Simulation summary

1. 180° ferroelectric domain wall parallel to (010) in the polar orthorhombic (Pca2_1) phase of ZrO₂, with the tetragonal pattern kept and the polar layers shifted by half a cell, at +2% biaxial strain across the polar axis: HSE06 on r2SCAN+rVV10 geometries (remark: not checked against measurements) rigid-wall hopping barrier for one step, O staying in its cation tetrahedron 7.8 mJ/m²